Simulation summary

* H interstitial near the amorphous ZrO2/amorphous Al2O3 interface, depth of 1.4 Å in amorphous Al2O3 from interface 2, 1 O neighbor(s) in charge state +1, 1 Zr neighbor(s) in charge state -1: DFT-HSE06 (remark: one site in one model; shallow levels aren't counted; includes a wider rearrangement of the stack; its depth differs with its charge) equilibrium charge state for E_F = E_VBM of a-ZrO2 1 e, stable charge state with the Fermi level at the conduction band minimum of a-ZrO2 -1 e